Computed values

According to r²SCAN+rVV10, the band of the O-H stretch of weakly hydrogen-bonded OH bonded to Si (one mode per cell) at the reacting site before the step O-SiMe3* + MgCp2 → O-Mg(C5H5)* + Si(C5H5)Me3 (earlier: SiMe3(NMe2) binds at O-H and loses NMe2 as HNMe2) on α-cristobalite SiO2(101) with 4.9 single silanols per nm² (1.6 nm² cell) (remark: not checked against measurements) has an infrared intensity (per cell, field normal to the surface) of 1.7 km/mol.